Relaxed structures from a DFT study of Al at the coincidence interface of Ir(111) with TiN(001)

They can include metastable forms and reference structures, such as a clean host or a free molecule. Learned potentials proposed many of the starting structures, and made any amorphous part.

A periodic cell (AlIr95N44Ti44), relaxed in r2SCAN with the first 38 atoms held:
184
Lattice="-2.7187 9.4178 0 -10.8748 0 0 0.2571 1.3973 22.3014" pbc="T T T"
N -5.937 3.401 18.472
N -7.629 5.966 18.516
N -6.96 10.257 18.512
N -11.836 6.86 18.606
N -2.69 9.404 18.612
N -8.371 1.734 18.723
N -9.361 8.602 18.7
Ti -6.284 1.342 18.767
Ti -10.405 1.964 18.813
N -1.811 2.458 18.809
Ti -3.92 2.897 18.772
Ti -7.946 3.894 18.773
N -10.057 4.355 18.791
Ti -1.383 4.905 18.84
N -3.48 5.051 18.765
Ti -5.589 5.459 18.767
Ti -9.641 6.406 18.839
Ti -3.129 7.415 18.84
N -5.197 7.61 18.753
Ti -7.311 8.134 18.844
Ti -11.398 8.884 18.81
Ti -4.929 9.83 18.854
Ir -3.888 4.589 20.838
Ir -7.953 2.192 20.867
Ir -2.466 2.212 20.887
Ir -9.377 4.56 20.905
Ir -5.247 6.966 20.889
Ir -9.305 9.245 20.907
Ir -5.199 2.216 21.119
Ir -6.604 4.586 21.119
Ir -7.972 6.931 21.127
Ir -6.56 9.273 21.144
Ir -10.712 6.916 21.18
Ir -2.5 6.92 21.243
Ir -12.048 9.262 21.243
Ir -3.856 9.263 21.194
Ir -10.679 2.202 21.27
Ir -1.155 4.558 21.277
Ir -8.272 2.348 0.945
Ir -9.614 9.413 0.947
Ir -5.513 2.387 0.99
Ir -2.813 2.361 1.041
Ir -9.618 4.71 1.038
Ir -6.868 4.725 0.993
Ir -4.178 4.729 1.006
Ir -8.251 7.067 1.011
Ir -5.517 7.095 1.047
Ir -6.868 9.464 1.004
Ir -10.942 2.376 1.128
Ir -1.43 4.709 1.143
Ir -10.954 7.089 1.089
Ir -2.788 7.059 1.134
Ir -12.313 9.443 1.117
Ir -4.163 9.428 1.093
Ir -6.885 1.582 3.208
Ir -4.185 1.576 3.238
Ir -8.229 3.935 3.221
Ir -5.534 3.927 3.209
Ir -6.888 6.293 3.219
Ir -8.254 8.654 3.193
Ir -9.57 1.597 3.297
Ir -1.447 1.575 3.269
Ir -10.928 3.942 3.313
Ir -2.824 3.928 3.264
Ir -12.296 6.291 3.301
Ir -9.582 6.301 3.268
Ir -4.188 6.281 3.261
Ir -5.543 8.64 3.257
Ir -10.938 8.654 3.281
Ir -2.782 8.65 3.272
Ir -2.81 0.783 5.438
Ir -2.802 5.506 5.448
Ir -4.166 7.848 5.447
Ir -8.226 0.794 5.524
Ir -5.55 0.804 5.469
Ir -0.068 0.802 5.473
Ir -6.896 3.148 5.48
Ir -4.185 3.146 5.452
Ir -9.574 3.16 5.524
Ir -1.439 3.156 5.463
Ir -10.936 5.521 5.532
Ir -8.241 5.504 5.5
Ir -5.546 5.507 5.458
Ir -12.303 7.874 5.501
Ir -9.592 7.863 5.514
Ir -6.901 7.854 5.479
Ir -2.797 2.353 7.623
Ir -4.166 4.73 7.614
Al -5.531 7.095 7.633
Ir -2.793 7.071 7.634
Ir -4.173 9.422 7.614
Ir -6.901 9.461 7.623
Ir -10.949 2.385 7.661
Ir -5.54 2.393 7.679
Ir -6.886 4.712 7.692
Ir -1.447 4.724 7.654
Ir -8.256 7.06 7.715
Ir -12.316 9.443 7.709
Ir -8.216 2.362 7.817
Ir -9.567 4.726 7.822
Ir -10.95 7.092 7.805
Ir -9.592 9.424 7.774
Ir -4.146 1.572 9.827
Ir -1.439 1.574 9.843
Ir -2.79 3.923 9.833
Ir -4.2 6.293 9.813
Ir -5.567 8.618 9.8
Ir -2.894 8.631 9.848
Ir -9.66 1.539 9.906
Ir -11.025 3.9 9.874
Ir -5.486 3.954 9.855
Ir -6.842 6.296 9.863
Ir -1.532 6.256 9.87
Ir -8.215 8.622 9.911
Ir -6.825 1.54 10.177
Ir -8.264 3.886 10.243
Ir -11.055 8.633 10.175
Ir -9.651 6.266 10.251
Ti -1.738 2.676 12.148
Ti -3.439 5.126 12.081
Ti -5.127 7.565 12.133
Ti -2.789 9.554 12.25
Ti -6.799 10.092 12.23
N -6.331 1.289 12.315
Ti -8.469 1.732 12.272
Ti -5.846 3.34 12.278
Ti -10.192 4.258 12.286
Ti -7.618 5.985 12.272
Ti -11.926 6.869 12.301
Ti -9.369 8.553 12.264
N -11.472 8.952 12.326
N -8.045 3.85 12.367
N -9.743 6.405 12.374
N -7.23 8.058 12.517
N -4.805 9.824 12.533
N -10.556 2.203 12.564
N -3.812 3.01 12.551
N -1.375 4.708 12.598
N -5.511 5.532 12.557
N -3.08 7.215 12.564
Ti -6.308 1.264 14.434
N -8.407 1.704 14.446
N -5.923 3.401 14.429
N -7.65 5.963 14.442
N -9.384 8.552 14.43
N -6.906 10.248 14.429
Ti -10.528 2.121 14.537
Ti -3.764 2.943 14.467
Ti -8.058 3.856 14.453
N -10.133 4.289 14.524
Ti -1.359 4.741 14.54
Ti -5.517 5.51 14.472
Ti -9.755 6.414 14.462
N -11.858 6.842 14.472
Ti -3.092 7.304 14.495
N -5.166 7.68 14.539
Ti -7.264 8.109 14.461
Ti -11.494 8.97 14.473
N -2.711 9.412 14.463
Ti -4.8 9.831 14.49
N -1.733 2.551 14.58
N -3.445 5.112 14.594
Ti -5.925 3.376 16.538
N -6.306 1.272 16.567
Ti -8.392 1.694 16.576
N -3.819 2.975 16.633
N -8.036 3.835 16.577
N -5.538 5.55 16.631
Ti -7.66 6.03 16.576
N -9.743 6.425 16.605
Ti -11.826 6.879 16.61
N -7.278 8.111 16.63
Ti -9.372 8.587 16.564
N -11.468 8.988 16.609
Ti -2.725 9.406 16.621
Ti -6.912 10.2 16.578
N -10.506 2.146 16.698
Ti -1.723 2.559 16.742
Ti -10.133 4.254 16.682
N -1.346 4.682 16.721
Ti -3.447 5.131 16.688
N -3.091 7.257 16.678
Ti -5.184 7.668 16.656
N -4.82 9.81 16.668

A periodic cell (AlIr95N44Ti44), relaxed in r2SCAN with the first 38 atoms held:
184
Lattice="-2.7187 9.4178 0 -10.8748 0 0 0.2571 1.3973 22.3014" pbc="T T T"
N -5.937 3.401 18.472
N -7.629 5.966 18.516
N -6.96 10.257 18.512
N -11.836 6.86 18.606
N -2.69 9.404 18.612
N -8.371 1.734 18.723
N -9.361 8.602 18.7
Ti -6.284 1.342 18.767
Ti -10.405 1.964 18.813
N -1.811 2.458 18.809
Ti -3.92 2.897 18.772
Ti -7.946 3.894 18.773
N -10.057 4.355 18.791
Ti -1.383 4.905 18.84
N -3.48 5.051 18.765
Ti -5.589 5.459 18.767
Ti -9.641 6.406 18.839
Ti -3.129 7.415 18.84
N -5.197 7.61 18.753
Ti -7.311 8.134 18.844
Ti -11.398 8.884 18.81
Ti -4.929 9.83 18.854
Ir -3.888 4.589 20.838
Ir -7.953 2.192 20.867
Ir -2.466 2.212 20.887
Ir -9.377 4.56 20.905
Ir -5.247 6.966 20.889
Ir -9.305 9.245 20.907
Ir -5.199 2.216 21.119
Ir -6.604 4.586 21.119
Ir -7.972 6.931 21.127
Ir -6.56 9.273 21.144
Ir -10.712 6.916 21.18
Ir -2.5 6.92 21.243
Ir -12.048 9.262 21.243
Ir -3.856 9.263 21.194
Ir -10.679 2.202 21.27
Ir -1.155 4.558 21.277
Ir -8.272 2.349 0.945
Ir -9.622 9.413 0.931
Ir -5.517 2.381 0.989
Ir -2.818 2.359 1.038
Ir -9.617 4.71 1.046
Ir -6.87 4.724 0.993
Ir -4.182 4.728 1.008
Ir -8.252 7.073 1.02
Ir -5.518 7.095 1.042
Ir -6.871 9.464 1.003
Ir -10.943 2.371 1.128
Ir -1.435 4.706 1.145
Ir -10.96 7.092 1.089
Ir -2.791 7.062 1.134
Ir -12.311 9.446 1.112
Ir -4.164 9.428 1.094
Ir -6.887 1.582 3.212
Ir -4.193 1.584 3.237
Ir -8.24 3.936 3.216
Ir -5.541 3.928 3.222
Ir -2.819 3.933 3.25
Ir -6.894 6.286 3.216
Ir -8.253 8.645 3.196
Ir -9.573 1.594 3.3
Ir -1.452 1.581 3.27
Ir -10.93 3.942 3.312
Ir -12.295 6.295 3.298
Ir -9.591 6.298 3.265
Ir -4.19 6.28 3.261
Ir -5.549 8.647 3.255
Ir -2.794 8.644 3.283
Ir -10.943 8.657 3.282
Ir -2.824 0.799 5.44
Ir -4.18 3.153 5.447
Ir -2.801 5.501 5.441
Ir -4.169 7.855 5.437
Ir -8.221 0.805 5.534
Ir -5.551 0.816 5.473
Ir -0.073 0.809 5.477
Ir -6.889 3.141 5.5
Ir -9.576 3.157 5.53
Ir -1.445 3.162 5.459
Ir -10.942 5.511 5.53
Ir -8.256 5.503 5.499
Ir -5.555 5.493 5.453
Ir -12.301 7.875 5.506
Ir -9.605 7.864 5.509
Ir -6.92 7.865 5.46
Ir -2.8 2.365 7.614
Ir -4.178 4.73 7.605
Ir -5.541 7.08 7.613
Ir -2.812 7.079 7.638
Ir -4.181 9.42 7.62
Ir -6.91 9.469 7.627
Ir -10.966 2.375 7.662
Al -5.572 2.375 7.706
Ir -6.901 4.722 7.691
Ir -1.456 4.733 7.654
Ir -8.262 7.079 7.709
Ir -12.322 9.425 7.719
Ir -8.22 2.361 7.832
Ir -9.571 4.727 7.815
Ir -10.962 7.077 7.803
Ir -9.605 9.419 7.782
Ir -4.189 1.591 9.829
Ir -1.457 1.57 9.846
Ir -5.496 3.921 9.841
Ir -2.823 3.925 9.831
Ir -4.201 6.286 9.821
Ir -5.574 8.629 9.811
Ir -9.674 1.539 9.92
Ir -11.038 3.895 9.872
Ir -6.869 6.298 9.862
Ir -1.551 6.258 9.873
Ir -8.236 8.643 9.912
Ir -2.895 8.639 9.857
Ir -6.875 1.527 10.141
Ir -8.252 3.89 10.231
Ir -9.656 6.274 10.238
Ir -11.07 8.627 10.194
Ti -1.733 2.676 12.147
Ti -3.431 5.13 12.109
Ti -5.129 7.571 12.122
Ti -6.81 10.092 12.222
N -6.322 1.286 12.329
Ti -8.465 1.727 12.274
Ti -5.846 3.316 12.277
Ti -10.189 4.254 12.278
Ti -7.623 5.972 12.282
Ti -11.913 6.864 12.296
Ti -9.364 8.56 12.272
N -11.466 8.951 12.333
Ti -2.791 9.544 12.271
N -8.048 3.846 12.364
N -9.742 6.396 12.37
N -3.808 2.994 12.55
N -5.51 5.527 12.545
N -7.231 8.053 12.516
N -4.797 9.82 12.53
N -10.554 2.196 12.561
N -1.373 4.708 12.597
N -3.08 7.223 12.572
Ti -6.301 1.258 14.442
N -8.406 1.702 14.447
N -5.919 3.401 14.427
N -7.646 5.961 14.443
N -9.381 8.547 14.434
N -6.903 10.242 14.429
Ti -10.526 2.12 14.538
Ti -3.763 2.95 14.468
Ti -8.056 3.848 14.455
N -10.131 4.285 14.523
Ti -1.355 4.734 14.54
Ti -5.515 5.507 14.466
Ti -9.756 6.413 14.466
N -11.856 6.841 14.473
Ti -3.089 7.303 14.494
N -5.167 7.677 14.542
Ti -7.259 8.104 14.462
Ti -11.49 8.97 14.474
N -2.709 9.412 14.466
Ti -4.807 9.836 14.49
N -1.731 2.55 14.58
N -3.445 5.11 14.586
Ti -5.924 3.374 16.536
N -6.305 1.271 16.573
Ti -8.391 1.695 16.576
N -3.817 2.974 16.633
N -8.035 3.835 16.578
N -5.537 5.549 16.628
Ti -7.659 6.022 16.575
N -9.742 6.423 16.606
Ti -11.825 6.876 16.61
N -7.277 8.11 16.629
Ti -9.37 8.587 16.563
N -11.467 8.986 16.609
Ti -2.728 9.404 16.62
Ti -6.912 10.203 16.578
N -10.506 2.146 16.698
Ti -1.722 2.558 16.742
Ti -10.132 4.255 16.682
N -1.345 4.682 16.72
Ti -3.446 5.132 16.688
N -3.091 7.256 16.679
Ti -5.184 7.667 16.658
N -4.819 9.809 16.668

A periodic cell (AlIr95N44Ti44), relaxed in r2SCAN with the first 38 atoms held:
184
Lattice="-2.7187 9.4178 0 -10.8748 0 0 0.2571 1.3973 22.3014" pbc="T T T"
N -5.937 3.401 18.472
N -7.629 5.966 18.516
N -6.96 10.257 18.512
N -11.836 6.86 18.606
N -2.69 9.404 18.612
N -8.371 1.734 18.723
N -9.361 8.602 18.7
Ti -6.284 1.342 18.767
Ti -10.405 1.964 18.813
N -1.811 2.458 18.809
Ti -3.92 2.897 18.772
Ti -7.946 3.894 18.773
N -10.057 4.355 18.791
Ti -1.383 4.905 18.84
N -3.48 5.051 18.765
Ti -5.589 5.459 18.767
Ti -9.641 6.406 18.839
Ti -3.129 7.415 18.84
N -5.197 7.61 18.753
Ti -7.311 8.134 18.844
Ti -11.398 8.884 18.81
Ti -4.929 9.83 18.854
Ir -3.888 4.589 20.838
Ir -7.953 2.192 20.867
Ir -2.466 2.212 20.887
Ir -9.377 4.56 20.905
Ir -5.247 6.966 20.889
Ir -9.305 9.245 20.907
Ir -5.199 2.216 21.119
Ir -6.604 4.586 21.119
Ir -7.972 6.931 21.127
Ir -6.56 9.273 21.144
Ir -10.712 6.916 21.18
Ir -2.5 6.92 21.243
Ir -12.048 9.262 21.243
Ir -3.856 9.263 21.194
Ir -10.679 2.202 21.27
Ir -1.155 4.558 21.277
Ir -8.267 2.35 0.949
Ir -9.621 9.409 0.932
Ir -5.51 2.382 0.979
Ir -2.812 2.359 1.037
Ir -9.617 4.708 1.036
Ir -6.867 4.723 0.993
Ir -4.178 4.727 1.015
Ir -8.245 7.067 1.021
Ir -5.513 7.095 1.04
Ir -6.873 9.467 1.015
Ir -10.942 2.374 1.128
Ir -1.427 4.706 1.141
Ir -10.96 7.087 1.1
Ir -2.79 7.06 1.134
Ir -12.308 9.447 1.109
Ir -4.159 9.427 1.093
Ir -6.882 1.583 3.207
Ir -4.184 1.576 3.227
Ir -8.227 3.934 3.221
Ir -5.532 3.932 3.218
Ir -6.893 6.294 3.207
Ir -8.25 8.651 3.206
Ir -9.572 1.592 3.296
Ir -1.445 1.58 3.27
Ir -10.93 3.944 3.314
Ir -2.824 3.927 3.264
Ir -12.286 6.295 3.289
Ir -9.584 6.297 3.267
Ir -4.184 6.274 3.263
Ir -5.541 8.638 3.255
Ir -2.789 8.642 3.284
Ir -10.939 8.66 3.28
Ir -2.812 0.793 5.436
Ir -4.161 7.841 5.437
Ir -10.943 0.804 5.476
Ir -8.222 0.803 5.523
Ir -5.549 0.808 5.465
Ir -9.577 3.163 5.527
Ir -6.891 3.151 5.486
Ir -4.18 3.158 5.46
Ir -1.443 3.161 5.466
Ir -10.941 5.521 5.526
Ir -8.245 5.503 5.496
Ir -5.544 5.496 5.464
Ir -2.801 5.496 5.46
Ir -12.299 7.868 5.502
Ir -9.599 7.859 5.509
Ir -6.911 7.866 5.459
Ir -2.799 2.36 7.62
Al -4.153 4.73 7.637
Ir -5.538 7.087 7.61
Ir -2.809 7.077 7.634
Ir -4.161 9.406 7.616
Ir -6.902 9.467 7.621
Ir -10.957 2.375 7.659
Ir -5.523 2.389 7.677
Ir -6.903 4.709 7.691
Ir -1.428 4.726 7.655
Ir -8.242 7.063 7.71
Ir -12.307 9.443 7.706
Ir -8.207 2.361 7.828
Ir -9.574 4.735 7.816
Ir -10.95 7.102 7.805
Ir -9.599 9.423 7.772
Ir -4.147 1.574 9.836
Ir -1.434 1.569 9.831
Ir -2.798 3.929 9.834
Ir -5.466 3.951 9.849
Ir -4.193 6.272 9.815
Ir -5.559 8.637 9.81
Ir -9.654 1.543 9.906
Ir -11.018 3.891 9.875
Ir -6.849 6.283 9.862
Ir -1.546 6.257 9.867
Ir -8.224 8.631 9.899
Ir -2.875 8.637 9.856
Ir -6.835 1.536 10.183
Ir -8.255 3.887 10.242
Ir -9.647 6.268 10.237
Ir -11.054 8.631 10.184
Ti -1.741 2.674 12.116
Ti -3.44 5.124 12.11
Ti -5.126 7.566 12.097
Ti -6.801 10.097 12.247
N -6.327 1.283 12.316
Ti -8.468 1.727 12.277
Ti -5.848 3.338 12.263
Ti -10.194 4.255 12.29
Ti -7.62 5.984 12.283
Ti -11.917 6.871 12.288
Ti -9.365 8.556 12.264
N -11.468 8.954 12.329
Ti -2.794 9.547 12.275
N -8.045 3.85 12.366
N -9.745 6.401 12.368
N -7.223 8.056 12.515
N -4.8 9.825 12.537
N -10.56 2.197 12.564
N -3.808 3 12.555
N -1.375 4.702 12.592
N -5.514 5.536 12.556
N -3.092 7.229 12.565
Ti -6.306 1.268 14.435
N -8.406 1.704 14.447
N -5.922 3.398 14.426
N -7.648 5.963 14.444
N -9.382 8.549 14.431
N -6.905 10.246 14.431
Ti -10.528 2.123 14.538
Ti -3.764 2.944 14.466
Ti -8.057 3.852 14.452
N -10.134 4.287 14.521
Ti -1.359 4.737 14.536
Ti -5.518 5.505 14.47
Ti -9.759 6.413 14.463
N -11.86 6.842 14.469
Ti -3.092 7.305 14.492
Ti -7.261 8.105 14.464
Ti -11.491 8.967 14.474
N -2.71 9.412 14.465
Ti -4.804 9.834 14.497
N -1.733 2.55 14.589
N -3.446 5.111 14.586
N -5.167 7.68 14.55
Ti -5.924 3.378 16.537
N -6.307 1.271 16.568
Ti -8.391 1.693 16.575
N -3.818 2.976 16.635
N -8.035 3.835 16.577
N -5.538 5.549 16.632
Ti -7.662 6.026 16.576
N -9.743 6.425 16.604
Ti -11.825 6.878 16.609
N -7.278 8.111 16.63
Ti -9.371 8.586 16.564
N -11.467 8.988 16.609
Ti -2.727 9.406 16.619
Ti -6.912 10.2 16.578
N -10.507 2.146 16.699
Ti -1.723 2.56 16.744
Ti -10.133 4.255 16.681
N -1.346 4.682 16.719
Ti -3.445 5.132 16.687
N -3.092 7.256 16.678
Ti -5.184 7.664 16.658
N -4.82 9.81 16.67

A periodic cell (Ir96N44Ti44), relaxed in r2SCAN with the first 38 atoms held:
184
Lattice="-2.7187 9.4178 0 -10.8748 0 0 0.2571 1.3973 22.3014" pbc="T T T"
N -5.937 3.401 18.472
N -7.629 5.966 18.516
N -6.96 10.257 18.512
N -11.836 6.86 18.606
N -2.69 9.404 18.612
N -8.371 1.734 18.723
N -9.361 8.602 18.7
Ti -6.284 1.342 18.767
Ti -10.405 1.964 18.813
N -1.811 2.458 18.809
Ti -3.92 2.897 18.772
Ti -7.946 3.894 18.773
N -10.057 4.355 18.791
Ti -1.383 4.905 18.84
N -3.48 5.051 18.765
Ti -5.589 5.459 18.767
Ti -9.641 6.406 18.839
Ti -3.129 7.415 18.84
N -5.197 7.61 18.753
Ti -7.311 8.134 18.844
Ti -11.398 8.884 18.81
Ti -4.929 9.83 18.854
Ir -3.888 4.589 20.838
Ir -7.953 2.192 20.867
Ir -2.466 2.212 20.887
Ir -9.377 4.56 20.905
Ir -5.247 6.966 20.889
Ir -9.305 9.245 20.907
Ir -5.199 2.216 21.119
Ir -6.604 4.586 21.119
Ir -7.972 6.931 21.127
Ir -6.56 9.273 21.144
Ir -10.712 6.916 21.18
Ir -2.5 6.92 21.243
Ir -12.048 9.262 21.243
Ir -3.856 9.263 21.194
Ir -10.679 2.202 21.27
Ir -1.155 4.558 21.277
Ir -8.268 2.353 0.949
Ir -9.619 9.413 0.935
Ir -5.51 2.383 0.982
Ir -2.813 2.36 1.04
Ir -9.618 4.711 1.038
Ir -6.868 4.725 0.994
Ir -4.178 4.73 1.01
Ir -8.251 7.071 1.013
Ir -5.516 7.096 1.042
Ir -6.871 9.463 1.006
Ir -10.94 2.375 1.127
Ir -1.428 4.709 1.142
Ir -10.954 7.091 1.089
Ir -2.788 7.061 1.133
Ir -12.307 9.448 1.108
Ir -4.16 9.428 1.093
Ir -6.885 1.582 3.205
Ir -4.187 1.583 3.235
Ir -8.231 3.934 3.219
Ir -5.537 3.933 3.214
Ir -6.89 6.292 3.214
Ir -8.249 8.651 3.204
Ir -9.572 1.593 3.295
Ir -1.445 1.579 3.266
Ir -10.928 3.943 3.312
Ir -2.822 3.928 3.261
Ir -12.294 6.291 3.298
Ir -9.587 6.299 3.265
Ir -4.185 6.282 3.258
Ir -5.544 8.646 3.252
Ir -2.789 8.645 3.281
Ir -10.941 8.656 3.277
Ir -2.812 0.797 5.433
Ir -4.183 3.151 5.447
Ir -5.551 5.504 5.449
Ir -2.796 5.504 5.443
Ir -4.162 7.855 5.433
Ir -10.943 0.806 5.473
Ir -8.228 0.802 5.524
Ir -5.553 0.807 5.465
Ir -6.899 3.15 5.479
Ir -9.579 3.16 5.524
Ir -1.438 3.158 5.459
Ir -10.938 5.518 5.529
Ir -8.25 5.502 5.494
Ir -12.299 7.872 5.502
Ir -9.601 7.864 5.508
Ir -6.913 7.867 5.454
Ir -2.804 2.363 7.621
Ir -4.167 4.729 7.614
Ir -5.538 7.091 7.61
Ir -2.808 7.072 7.635
Ir -4.168 9.419 7.616
Ir -6.898 9.457 7.621
Ir -10.957 2.376 7.66
Ir -5.535 2.381 7.679
Ir -6.892 4.714 7.69
Ir -1.446 4.725 7.653
Ir -8.25 7.067 7.71
Ir -12.316 9.435 7.71
Ir -8.212 2.371 7.82
Ir -9.572 4.734 7.816
Ir -10.949 7.093 7.803
Ir -9.6 9.428 7.774
Ir -4.146 1.562 9.831
Ir -1.44 1.575 9.837
Ir -2.795 3.93 9.835
Ir -4.189 6.286 9.822
Ir -5.564 8.629 9.812
Ir -9.654 1.544 9.906
Ir -11.024 3.899 9.874
Ir -5.486 3.943 9.85
Ir -6.86 6.29 9.863
Ir -1.534 6.263 9.869
Ir -8.229 8.633 9.908
Ir -2.879 8.637 9.855
Ir -6.829 1.543 10.188
Ir -8.258 3.895 10.243
Ir -9.647 6.274 10.245
Ir -11.051 8.638 10.187
Ti -1.739 2.675 12.139
Ti -3.435 5.128 12.105
Ti -5.127 7.57 12.12
Ti -6.802 10.094 12.244
N -6.33 1.288 12.319
Ti -8.47 1.729 12.278
Ti -5.846 3.335 12.277
Ti -10.194 4.256 12.287
Ti -7.62 5.982 12.284
Ti -11.923 6.871 12.298
Ti -9.366 8.55 12.267
N -11.47 8.954 12.333
Ti -2.792 9.552 12.263
N -8.048 3.85 12.369
N -9.742 6.402 12.373
N -7.227 8.055 12.518
N -4.8 9.82 12.54
N -10.559 2.2 12.565
N -3.812 3.005 12.555
N -1.376 4.708 12.599
N -5.511 5.536 12.558
N -3.081 7.223 12.573
Ti -6.307 1.264 14.437
N -8.408 1.704 14.448
N -5.922 3.402 14.43
N -7.648 5.963 14.446
N -9.383 8.55 14.433
N -6.905 10.247 14.431
Ti -10.528 2.123 14.54
Ti -3.763 2.944 14.47
Ti -8.059 3.854 14.456
N -10.134 4.288 14.524
Ti -1.358 4.74 14.541
Ti -5.516 5.507 14.474
Ti -9.758 6.414 14.467
N -11.858 6.842 14.474
Ti -3.092 7.307 14.498
N -5.166 7.679 14.548
Ti -7.261 8.106 14.466
Ti -11.492 8.97 14.475
N -2.71 9.413 14.467
Ti -4.803 9.833 14.497
N -1.733 2.551 14.585
N -3.446 5.112 14.592
Ti -5.925 3.376 16.538
N -6.307 1.272 16.569
Ti -8.391 1.694 16.576
N -3.819 2.976 16.634
N -8.036 3.835 16.578
N -5.537 5.55 16.632
Ti -7.661 6.028 16.576
N -9.742 6.425 16.607
Ti -11.825 6.879 16.611
N -7.278 8.111 16.631
Ti -9.371 8.587 16.565
N -11.467 8.988 16.61
Ti -2.726 9.406 16.622
Ti -6.913 10.201 16.578
N -10.507 2.147 16.7
Ti -1.723 2.56 16.744
Ti -10.133 4.255 16.683
N -1.346 4.682 16.722
Ti -3.446 5.132 16.689
N -3.091 7.256 16.681
Ti -5.184 7.667 16.66
N -4.82 9.81 16.671

A slab (AlIr95N44Ti44), relaxed in r2SCAN with the first 38 atoms held:
184
Lattice="-2.7187 9.4178 0 -10.8748 0 0 0 0 32.82" pbc="T T F"
N -5.937 3.401 12.62
N -4.242 0.839 12.66
N -7.629 5.966 12.664
N -11.836 6.86 12.755
N -9.361 8.602 12.848
N -13.565 9.404 12.761
Ti -6.284 1.342 12.916
N -8.371 1.734 12.872
Ti -3.92 2.897 12.92
Ti -7.946 3.894 12.921
N -10.057 4.355 12.94
N -3.48 5.051 12.913
Ti -5.589 5.459 12.915
N -5.197 7.61 12.901
Ti -2.211 0.412 13.002
Ti -10.405 1.964 12.961
N -1.811 2.458 12.957
Ti -12.258 4.905 12.988
Ti -9.641 6.406 12.987
Ti -3.129 7.415 12.988
Ti -7.311 8.134 12.992
Ti -11.398 8.884 12.959
Ir -7.953 2.192 15.015
Ir -2.466 2.212 15.036
Ir -3.888 4.589 14.987
Ir -5.247 6.966 15.037
Ir -9.377 4.56 15.053
Ir -9.305 9.245 15.056
Ir -5.199 2.216 15.267
Ir -6.604 4.586 15.267
Ir -10.712 6.916 15.329
Ir -7.972 6.931 15.275
Ir -6.56 9.273 15.293
Ir -3.856 9.263 15.343
Ir -10.679 2.202 15.418
Ir -12.03 4.558 15.425
Ir -2.5 6.92 15.391
Ir -12.048 9.262 15.391
N -2.087 0.415 6.53
N -6.296 1.271 6.501
N -10.503 2.131 6.549
N -3.811 2.981 6.518
N -8.035 3.839 6.512
N -5.548 5.546 6.509
N -9.761 6.403 6.523
N -3.08 7.259 6.536
N -7.281 8.116 6.506
N -11.49 8.977 6.527
Ti -5.921 3.41 6.642
N -12.224 4.689 6.552
Ti -4.182 0.846 6.651
Ti -8.407 1.703 6.686
Ti -1.714 2.558 6.711
Ti -10.137 4.263 6.707
Ti -3.44 5.114 6.699
Ti -7.662 5.971 6.65
Ti -11.859 6.83 6.688
Ti -5.176 7.681 6.683
Ti -9.388 8.55 6.671
Ti -13.588 9.407 6.689
N -4.193 0.84 8.61
Ti -6.3 1.263 8.638
N -5.923 3.409 8.592
Ti -8.03 3.842 8.649
Ti -5.545 5.554 8.646
N -7.653 5.977 8.61
N -11.856 6.835 8.649
Ti -7.28 8.116 8.639
N -9.383 8.544 8.644
Ti -2.094 0.406 8.669
N -8.4 1.697 8.658
Ti -10.503 2.127 8.705
N -1.719 2.551 8.704
Ti -3.815 2.978 8.655
N -10.13 4.268 8.693
Ti -12.226 4.691 8.708
N -3.447 5.122 8.681
Ti -9.753 6.413 8.662
Ti -3.084 7.263 8.682
N -5.182 7.691 8.663
Ti -11.484 8.974 8.673
N -13.586 9.401 8.651
Ti -4.189 0.825 10.708
Ti -8.388 1.711 10.732
Ti -5.922 3.41 10.676
Ti -7.658 5.993 10.711
Ti -11.843 6.849 10.745
Ti -9.366 8.563 10.72
Ti -2.725 9.399 10.749
N -2.1 0.399 10.815
N -6.306 1.267 10.756
N -10.501 2.133 10.847
Ti -1.73 2.543 10.841
N -3.815 2.977 10.778
N -8.036 3.837 10.771
Ti -10.124 4.277 10.811
Ti -3.45 5.105 10.776
N -5.542 5.547 10.769
N -9.746 6.417 10.8
N -3.092 7.261 10.819
Ti -5.193 7.665 10.751
N -7.281 8.115 10.782
N -11.469 8.981 10.799
N -12.222 4.689 10.859
Ir -6.646 1.391 17.388
Ir -8.015 3.748 17.399
Ir -5.254 3.78 17.437
Ir -6.614 6.12 17.45
Ir -3.896 1.444 17.458
Ir -1.193 1.408 17.548
Ir -2.563 3.758 17.488
Ir -9.367 6.105 17.483
Ir -3.926 6.129 17.462
Ir -10.705 8.485 17.534
Ir -7.995 8.466 17.469
Ir -5.261 8.493 17.496
Ir -9.341 1.425 17.559
Ir -10.69 3.766 17.575
Ir -12.056 6.108 17.587
Ir -2.542 8.459 17.58
Ir -6.624 2.979 19.648
Ir -10.696 0.627 19.738
Ir -7.968 0.632 19.714
Ir -5.27 0.632 19.656
Ir -2.567 0.628 19.716
Ir -9.327 2.99 19.744
Ir -3.922 2.987 19.693
Ir -1.201 2.98 19.717
Ir -10.689 5.338 19.747
Ir -7.977 5.333 19.663
Ir -5.276 5.333 19.679
Ir -2.568 5.332 19.715
Ir -12.049 7.687 19.741
Ir -9.334 7.692 19.708
Ir -6.629 7.691 19.673
Ir -3.927 7.683 19.713
Ir -10.708 2.204 21.945
Ir -7.975 2.195 21.936
Ir -5.274 2.2 21.922
Ir -2.554 2.203 21.927
Ir -9.335 4.544 21.927
Ir -6.627 4.548 21.929
Ir -12.064 4.557 21.94
Ir -3.917 4.553 21.928
Ir -7.984 6.9 21.935
Ir -5.279 6.908 21.921
Ir -2.546 6.905 21.938
Ir -12.069 9.272 21.927
Ir -9.337 9.259 21.932
Ir -6.625 9.268 21.906
Ir -3.909 9.256 21.932
Ir -10.697 6.908 21.952
Ir -9.345 1.413 24.142
Ir -6.625 1.392 24.149
Ir -3.913 1.406 24.12
Ir -1.195 1.404 24.139
Ir -10.702 3.771 24.135
Ir -7.988 3.764 24.141
Ir -5.272 3.763 24.143
Ir -2.552 3.769 24.136
Ir -6.64 6.125 24.144
Ir -3.917 6.124 24.137
Ir -5.282 8.482 24.127
Ir -2.546 8.482 24.127
Ir -12.056 6.129 24.155
Ir -9.342 6.136 24.162
Ir -10.69 8.469 24.156
Ir -7.998 8.466 24.15
Ir -10.7 0.618 26.304
Ir -7.99 0.638 26.316
Ir -2.571 0.635 26.302
Ir -5.271 0.651 26.312
Ir -9.348 2.994 26.313
Ir -6.633 2.974 26.324
Ir -3.913 2.965 26.305
Ir -1.195 2.994 26.308
Ir -10.73 5.319 26.314
Ir -7.965 5.332 26.317
Ir -5.276 5.337 26.313
Ir -2.549 5.324 26.313
Ir -12.1 7.685 26.31
Ir -6.597 7.67 26.311
Ir -3.911 7.693 26.308
Al -9.345 7.69 26.419
